aluminum oxide (R-3c, No. 167), α-Al2O3 structure type, shear plane (0001), shear direction [2-1-10], other σ_ij = 0
functional: r²SCAN
strain energy (at 19.2% shear strain): 121.7 meV/atom
strain energy (at 21% shear strain): 125.1 meV/atom

C (Fd-3m), in uniaxial strain normal to (110), lateral lattice held
functional: r²SCAN
strain energy (at 1.2% tensile strain): 2.9 meV/atom
strain energy (at 3% tensile strain): 17.7 meV/atom
strain energy (at 6% tensile strain): 66.4 meV/atom
strain energy (at 9% tensile strain): 139.6 meV/atom
strain energy (at 12% tensile strain): 231.8 meV/atom
strain energy (at 15% tensile strain): 338.0 meV/atom

silicon (Fd-3m, No. 227), periodically ordered alloy containing 1 B_Si per 16 Si lattice sites, neutral Si₁₅B supercell, space group F-43m, uniaxial tension along [111], all other stress components relaxed
functional: r²SCAN
strain energy (at 15% tensile strain): 202.4 meV/atom
strain energy (at 16.2% tensile strain): 232.3 meV/atom
strain energy (at 17.5% tensile strain): 262.4 meV/atom
strain energy (at 18.8% tensile strain): 292.0 meV/atom
strain energy (at 20% tensile strain): 320.6 meV/atom

copper (Fm-3m, No. 225), (001)[110] shear loading, all other σ_ij = 0
functional: r²SCAN
strain energy (at 1.4% shear strain): 0.7 meV/atom
strain energy (at 3.5% shear strain): 4.0 meV/atom
strain energy (at 7% shear strain): 15.4 meV/atom
strain energy (at 10.5% shear strain): 32.7 meV/atom
strain energy (at 14% shear strain): 54.2 meV/atom

silicon carbide (P6₃mc, No. 186), 4H phase, isotropic in-plane tensile strain in (0001), relaxed along the plane normal
functional: r²SCAN
strain energy (at 0.8% biaxial strain): 2.5 meV/atom
strain energy (at 2% biaxial strain): 15.3 meV/atom
strain energy (at 4% biaxial strain): 58.6 meV/atom
strain energy (at 6% biaxial strain): 125.8 meV/atom
strain energy (at 8% biaxial strain): 213.2 meV/atom
strain energy (at 10% biaxial strain): 317.2 meV/atom

gallium nitride (P6₃mc, No. 186), periodically ordered alloy containing 1 Sc_Ga per 2 Ga lattice sites, B4 parent lattice, cell formula GaScN₂, cell symmetry P3m1, total charge 0, complete (0001) planes of Sc, [0001] tensile test under uniaxial stress conditions
functional: r²SCAN
strain energy (at 1% tensile strain): 0.6 meV/atom
strain energy (at 2.5% tensile strain): 3.7 meV/atom
strain energy (at 5% tensile strain): 15.6 meV/atom
strain energy (at 7.5% tensile strain): 36.7 meV/atom
strain energy (at 10% tensile strain): 67.1 meV/atom
strain energy (at 12.5% tensile strain): 105.8 meV/atom

hafnia (P2₁/c, No. 14), monoclinic baddeleyite, a < b < c, β = 100°, under uniaxial compressive stress along [001]
functional: r²SCAN
remark: the structure may change to another form before the highest stress; past the first instability in r2SCAN
strain energy (at 26% compressive strain): 629.1 meV/atom
strain energy (at 27% compressive strain): 702.5 meV/atom
strain energy (at 28% compressive strain): 776.1 meV/atom
strain energy (at 30% compressive strain): 934.5 meV/atom

iridium (Fm-3m, No. 225), under uniaxial tension along [110], all other stress components relaxed
functional: r²SCAN
remark: past the first instability in r2SCAN
strain energy (at 8.8% tensile strain): 143.3 meV/atom
strain energy (at 10% tensile strain): 175.1 meV/atom
strain energy (at 11.2% tensile strain): 206.7 meV/atom
strain energy (at 12.5% tensile strain): 237.2 meV/atom

silicon nitride (P6₃/m, No. 176), structure type β-Si₃N₄, tensile axis ∥ [10-10], other σ_ij = 0
functional: r²SCAN
strain energy (at 1% tensile strain): 1.1 meV/atom
strain energy (at 2.5% tensile strain): 7.0 meV/atom
strain energy (at 5% tensile strain): 28.1 meV/atom
strain energy (at 7.5% tensile strain): 63.1 meV/atom
strain energy (at 10% tensile strain): 111.6 meV/atom
strain energy (at 12.5% tensile strain): 172.5 meV/atom

germanium (Fd-3m, No. 227), uniaxial strain ⊥ (100), zero transverse strain
functional: r²SCAN
strain energy (at 36% tensile strain): 687.7 meV/atom
strain energy (at 39% tensile strain): 764.5 meV/atom

titanium disilicide (Fddd, No. 70), C54 cell with b < a < c, fully relaxed shear deformation in the (001)[010] slip system
functional: r²SCAN
remark: past the first instability in r2SCAN
strain energy (at 24.5% shear strain): 276.8 meV/atom
strain energy (at 28% shear strain): 347.3 meV/atom

aluminum arsenide (F-43m, No. 216), under uniaxial tension along [110], all other stress components relaxed
functional: r²SCAN
strain energy (at 15% tensile strain): 143.6 meV/atom
strain energy (at 17.5% tensile strain): 185.9 meV/atom
strain energy (at 20% tensile strain): 230.8 meV/atom
strain energy (at 22.5% tensile strain): 277.3 meV/atom
strain energy (at 25% tensile strain): 324.5 meV/atom
strain energy (at 27.5% tensile strain): 371.4 meV/atom